Simulation summary

Crystal	Case	Functional	Remark	Result
hcp Ti	Al on a lattice site	DFT (r2SCAN)	the same calculation in PBEsol missed its lab check	lowest principal value of the force dipole tensor (positive when it dilates the crystal) -2.1 eV; intermediate principal elastic dipole component (sign convention: positive = expansive) -2.1 eV; highest principal component of the elastic dipole tensor, P<sub>max</sub> (positive for expansion of the host) -0.9 eV
Cu<sub>80</sub>C<sub>20</sub> with an amorphous structure	rapidly cooled from the melt, vibrations excluded	LDA + Kubo-Greenwood on PBEsol geometries	the same calculation in r2SCAN missed its lab check on glasses; some light atoms bonded to each other; not fully relaxed; a learned potential made the glass	residual resistivity ρ<sub>0</sub> 138 μΩ cm
amorphous multicomponent oxide with In, Ga and Zn cations in a mole ratio of 2:2:1	In atom (bonded to 5 O; to 4 O without the defect; 3.22 Å from the defect) at interstitial H (charge +1; as a hydroxyl; nearest metals Ga at 2.4 Å, In at 2.5 Å, Ga at 2.7 Å, Ga at 2.8 Å and In at 3.2 Å)	LAK on r2SCAN geometries	such values missed their lab check, which had only other elements; a learned potential made the glass	¹¹⁵In C_Q -285 MHz
Mo substituting for one W atom at a depth of 4.6 Å in W(100)	-	rev-vdW-DF2	-	Δz of Mo from the topmost clean-surface atoms (positive outward) -4.65 Å; displacement Δr of Mo from its nominal lattice site 0.00 Å; minimum Mo–W interatomic distance 2.72 Å; Bader charge on Mo 0.12 e; largest atomic displacement in the host lattice 0.00 Å
PtOBr<sub>2</sub> → PtBr<sub>2</sub> + O (gas phase)	-	PBE0-D3(BJ)//ωB97X-D3(BJ)	not checked against measurements; a ground state's spin is unsure	0 K bond dissociation energy 2.56 eV
a 3-atom Rh cluster on bare Si(100), with buckled dimers (p(2×2))	lowest form found, including any reaction with the surface	r2SCAN+rVV10	an atom lies within the surface; it reacts with the surface, and a lower structure may well be missing	shortest Rh-Rh distance in the cluster 2.76 Å; shortest distance to a surface Si atom 2.28 Å; Hirshfeld-partitioned net spin moment on the supported cluster 0.1 μ_B; energy to detach the cluster from the support with its shape held frozen (positive if bound) 15.13 eV
rutile TiO2	(111) film at -2% biaxial strain, space group C2/m, the ideal rutile cell's axes a ≤ b, single domain at 0 K and fixed strain	DFT (LDA)	the same calculation in r2SCAN+rVV10 missed its lab check; functionals disagree on whether it's polar; undoped rutile TiO2 comes out much too soft	static relative permittivity ε<sub>r</sub> (lowest principal value) 97.4; intermediate principal static dielectric constant 157; largest eigenvalue of the static dielectric tensor 446
monoclinic (P21/c) ZrO2 with Mg on 6.25% of the cation sites and compensating vacancies on 3.12% of the O sites	stress-free, one quasi-random Zr30Mg2O62 cell	DFT-PBEsol	not checked against measurements	mean high-frequency relative permittivity 5.13
perovskite SrHfO<sub>3</sub> with 1 Sc and 1 Ta both substituting for Hf per 8 formula units	most favorable arrangement found, cell and ions relaxed, space group P-1, referred to pseudo-cubic axes a ≤ b ≤ c	DFT-PBEsol	not checked against measurements	length of lattice vector a 4.056 Å; b-axis lattice constant 4.059 Å; lattice constant c 4.060 Å; V<sub>cell</sub>/Z 66.84 Å³; mean interoctahedral B–X–B bond angle 157.3 deg; maximum absolute deviation of the lattice angles α, β, γ from 90° 0.4 deg
fluorinated α-phase Al<sub>2</sub>O<sub>3</sub>(0001) with 10.2 F per square nanometre	reaction Al(C2H5)* + F* + Zn(C2H5)2(g) → Al(C2H5)2* + ZnF(C2H5)(g) at a top Al atom (originally bonded to 3 F and 3 O), 1.37 nm² cell of a rebuilt version of the surface	ωB97M-V//r2SCAN+rVV10	not checked against measurements; a state may be metastable; the starting site has a lower form; the surface has many rebuilt forms, and lower ones may exist	reaction energy of the ligand's uptake 1.71 eV
bare (110)-oriented tantalum surface	Ru atom (in C8H10O2Ru; bonded to 6 C, and to Ta of the surface) of the adsorbed product of the step Ru(dmbd)(CO)3 → Ru(dmbd)(CO)2* + CO* (dmbd = 2,3-dimethylbutadiene), areal coverage of 0.81 per square nanometer	PBEsol ΔSCF on r2SCAN+rVV10 geometries	its lab check passed, but had no case like this; its calibration, in a metal, may not carry over; the product may have lower forms; less sure for a transition metal in a compound	Ru 3d5/2 core-electron binding energy (CEBE) from E<sub>F</sub> on a scale anchored to one measured line 280.18 eV
amorphous multicomponent oxide with In, Ga and Zn cations in a mole ratio of 5:1:3	O atom (bonded to 3 In and 2 Zn at 2.01 to 2.61 Å), defect-free quenched configuration #2	r2SCAN with semicore states	such values missed their lab check; a learned potential made the glass	NQCC C_Q for ¹⁷O 3.50 MHz
amorphous In-Ga-Zn oxide (In:Ga:Zn = 4:1:1)	Ga atom (bonded to 4 O at 1.83 to 1.86 Å), defect-free, quenched sample 1	HSE06 on r2SCAN geometries	such values missed their lab check; a learned potential made the glass; the sign means little, as η is near 1	C_Q(⁷¹Ga) -8.5 MHz
an isolated pair of neutral Zr and Mo atoms	lowest electronic state found, spin-unrestricted	scalar-relativistic ωB97M-V	unlike r2SCAN's	N<sub>α</sub> − N<sub>β</sub> at R = 0.4 Å 2
InAs (F-43m) with a substitutional silicon concentration of 1.1×10²¹ cm⁻³ (6.25% of the arsenic sublattice)	periodically arranged neutral impurities, cell dimensions from r2SCAN+rVV10 for the undoped crystal, no spin-orbit interaction	HSE06 on r2SCAN geometries	not checked against measurements	hole–dopant scattering potential (rms matrix element × cell volume) for states 0.73 Å⁻¹ apart and 0.26 eV from the band edge 100 eV Å³
WS<sub>2</sub>/Ga<sub>2</sub>S<sub>3</sub> heterobilayer with polar α-In<sub>2</sub>Se<sub>3</sub>-type Ga<sub>2</sub>S<sub>3</sub>	2×2 overlayer on a (√3×√3)R30° polar substrate strained to fit, tetrahedral side up, substrate P↑ (toward WS<sub>2</sub>)	r2SCAN+rVV10	not checked against measurements	valence band maximum of WS<sub>2</sub> relative to that of the polar layer -0.092 eV; top of the WS<sub>2</sub> valence band referred to the vacuum level under the polar layer -7.366 eV; E<sub>CBM</sub>(WS<sub>2</sub>) − E<sub>CBM</sub>(polar layer) -0.286 eV; WS<sub>2</sub> CB edge vs. vacuum below the polar layer -5.463 eV
the C40 NbSi2(0001) / 6.7 Cl atoms per nm² / C40 NbSi2(0001) junction	listed from the bottom up, close-packed rows parallel	LAK + Landauer transport	the same calculation in r2SCAN missed its lab check on sharp joins of pure metals; an idealized interface	area-specific resistance 10.7 fΩ m²; average electron reflection coefficient 78.5 %; Landauer conductance per unit area 0.07305 ×10¹⁵ S/m²
CaF2(111)	ligand transfer F* + Si(CH3)4 → CH3* + SiF(CH3)3, which hands CH3 to a top Ca atom (originally bonded to 7 F), 1.52 nm² cell	r2SCAN+rVV10	-	QTAIM charge of the reacting F atom in the transition state -0.90 e; QTAIM charge of the reacting Si atom in the transition state 2.98 e; QTAIM charge of the reacting C atom in the transition state -0.52 e
intermediate in the gas-phase formation of InHCl<sub>2</sub> and AlH<sub>2</sub>Cl from InCl<sub>3</sub> and AlH<sub>3</sub> via ligand exchange	singlet spin state, old bonds retained alongside the new	r2SCAN-D4//ωB97X-D3(BJ)	not checked against measurements	relative enthalpy at 298 K (vs. separated reactants) -144.4 kJ/mol
amorphous Ta2O5 with 4.7 OH per nm²	reaction O-H* + Ru(tmm)(CO)3 → O-Ru(CO)3(tmm·H)* (Ru(tmm)(CO)3 = tricarbonyl(trimethylenemethane)ruthenium) at a full inhibitor layer of butanethiol (bound by BuSH + OH* → C4H9S* + H2O; 3.1 per nm²), less one molecule per cell,, 1.27 nm² cell	ωB97M-V//r2SCAN+rVV10	not checked against measurements; one patch of a glass that a learned potential made; the slab has a lower form	reaction energy from the separated reactants to the adsorbed products -1.15 eV
a-WO<sub>3</sub> with 4.1 OH/nm² (W native oxide model)	bis(ethylcyclopentadienyl)ruthenium adsorbed on a full inhibitor layer of acetic acid (bound by AcOH + OH* → C2H3O2* + H2O; 3.4 per nm²), less one molecule per cell,, 1.46 nm² surface unit cell	transition-state theory on rev-vdW-DF2//r2SCAN+rVV10	not checked against measurements; its electronic state is in doubt; one patch of a glass that a learned potential made; with estimated vibrations	Arrhenius desorption activation energy of the intact molecule at 250 °C 0.77 eV; log10 of the rate constant for non-dissociative desorption in s⁻¹ at 150 °C 9.1; log10 of the rate constant for non-dissociative desorption in s⁻¹ at 250 °C 10.8; log10 of the rate constant for non-dissociative desorption in s⁻¹ at 350 °C 12.0
m-HfO<sub>2</sub>	N at the O position, threefold-coordinated O site, -1 charge state	DFT (r2SCAN)	-	on-site spring constant k<sub>min</sub> of nitrogen in the most compliant direction 5.2 eV/Å²; N self-force constant in the principal direction of intermediate stiffness 20.6 eV/Å²; largest eigenvalue of the on-site force-constant matrix of N 37.5 eV/Å²
gaseous WF4(NHtBu)	name: (tert-butylamido)tetrafluorotungsten	ωB97M-V//ωB97X-D3(BJ)	not checked against measurements	AIE 7.96 eV
La,Ge-codoped polar orthorhombic (Pca2_1) HfO<sub>2</sub> with La on 12.5% and Ge on 6.25% of the cation sites and compensating vacancies on 3.12% of the O sites	relaxed lattice parameters and positions (zero stress), one Hf<sub>26</sub>La<sub>4</sub>Ge<sub>2</sub>O<sub>62</sub> SQS, no configurational averaging	DFT-PBEsol	not checked against measurements; the polar phase is strongly distorted	mean high-frequency relative permittivity 5.01